Computed values

With DFT (PBEsol), we obtain for ordered AlAs0.2Sb0.8 (Cm) (remark: without LO-TO splitting) a top zone-centre optical mode of 335 cm^-1.